First-principles data

We ran DD-PBE0 on HSE06 geometries on the point defect B_Ge in α-quartz GeO₂ (#152) (charge +1, spin 1, about C1 symmetry, nucleus: Ge with 4 O at 1.72 to 1.83 Å, 4.13 Å from the atom with the most spin) (remark: a lower, rearranged state exists) and found that its CQ(⁷³Ge) is -44.2 MHz and its integrated spin magnetization in the atom's Voronoi volume is -0.008 electrons.